Computed values

With scalar-relativistic r2SCAN, we obtain for an isolated pair of neutral Tc and Ru atoms (lowest electronic state found) a HOMO eigenvalue at an interatomic distance of 0.7 Å of -4.15 eV, a HOMO eigenvalue at an interatomic distance of 0.8 Å of -3.72 eV, a HOMO eigenvalue at an interatomic distance of 0.9 Å of -4.20 eV, a HOMO eigenvalue at an interatomic distance of 1 Å of -3.80 eV, a HOMO eigenvalue at an interatomic distance of 1.1 Å of -3.64 eV and a HOMO eigenvalue at an interatomic distance of 1.2 Å of -3.69 eV.
Calculations on an isolated pair of neutral B and Sr atoms (lowest electronic state found) with scalar-relativistic r2SCAN yield a HOMO eigenvalue at an interatomic distance of 1.5 Å of -3.12 eV, a HOMO eigenvalue at an interatomic distance of 1.6 Å of -2.80 eV, a HOMO eigenvalue at an interatomic distance of 1.8 Å of -2.98 eV, a HOMO eigenvalue at an interatomic distance of 2 Å of -3.23 eV and a HOMO eigenvalue at an interatomic distance of 2.2 Å of -3.46 eV.
With scalar-relativistic r2SCAN, we obtain for an isolated pair of neutral Ga and Ba atoms (lowest electronic state found) a HOMO eigenvalue at an interatomic distance of 2.2 Å of -2.27 eV, a HOMO eigenvalue at an interatomic distance of 2.4 Å of -2.87 eV and a HOMO eigenvalue at an interatomic distance of 2.6 Å of -3.03 eV.
With scalar-relativistic r2SCAN, we obtain for the isolated neutral Na–Bi diatomic system (lowest-lying electronic state obtained) a HOMO eigenvalue at an interatomic distance of 1.2 Å of -4.74 eV, a HOMO eigenvalue at an interatomic distance of 1.3 Å of -4.57 eV, a HOMO eigenvalue at an interatomic distance of 1.4 Å of -4.44 eV, a HOMO eigenvalue at an interatomic distance of 1.5 Å of -4.34 eV, a HOMO eigenvalue at an interatomic distance of 1.6 Å of -4.27 eV and a HOMO eigenvalue at an interatomic distance of 1.8 Å of -3.94 eV.
With scalar-relativistic r2SCAN, we obtain for the isolated neutral Se–Cd diatomic system (lowest-lying electronic state obtained) a HOMO eigenvalue at an interatomic distance of 1.3 Å of -6.69 eV, a HOMO eigenvalue at an interatomic distance of 1.4 Å of -6.52 eV, a HOMO eigenvalue at an interatomic distance of 1.5 Å of -6.36 eV, a HOMO eigenvalue at an interatomic distance of 1.6 Å of -6.22 eV, a HOMO eigenvalue at an interatomic distance of 1.8 Å of -5.93 eV and a HOMO eigenvalue at an interatomic distance of 2 Å of -5.66 eV.
With scalar-relativistic r2SCAN, we obtain for the isolated neutral Cr–Ru diatomic system (lowest-lying electronic state obtained) a HOMO eigenvalue at an interatomic distance of 2 Å of -3.49 eV.
With scalar-relativistic r2SCAN, we obtain for an isolated pair of neutral Li and Ar atoms (lowest electronic state found) a HOMO eigenvalue at an interatomic distance of 3.25 Å of -3.12 eV.
Calculations on an isolated pair of neutral Ne and Ca atoms (lowest electronic state found) with scalar-relativistic r2SCAN yield a HOMO eigenvalue at an interatomic distance of 0.125 Å of -4.29 eV, a HOMO eigenvalue at an interatomic distance of 0.15 Å of -4.58 eV, a HOMO eigenvalue at an interatomic distance of 0.2 Å of -4.86 eV, a HOMO eigenvalue at an interatomic distance of 0.25 Å of -4.96 eV, a HOMO eigenvalue at an interatomic distance of 0.3 Å of -4.39 eV and a HOMO eigenvalue at an interatomic distance of 0.35 Å of -2.72 eV.